According to PBEsol on HSE06 geometries, Fe substituting for Al (Fe_Al) in aluminum nitride (AlN) (charge -1, spin 2, about Cs symmetry, nucleus: Al with 4 N at 1.86 to 1.90 Å, 3.05 Å from the atom with the most spin) (remark: not a gapped ground state in this method) has a quadrupole coupling constant CQ(²⁷Al) of -2.20 MHz and an atomic spin population (Voronoi partitioning) of 0.009 electrons.